Simulation summary

amorphous SiO2 with a surface F density of 4.1 nm⁻², MoOCl4 adsorbed, surface cell area 1.45 nm², p = 10 Pa | transition-state theory on rev-vdW-DF2//r2SCAN+rVV10 (remark: not checked against measurements; one patch of a glass that a learned potential made; the slab has a lower form) | log10(equilibrium coverage) of the molecularly adsorbed species at 250 °C, as a fraction of sites and with reactions neglected: -8.6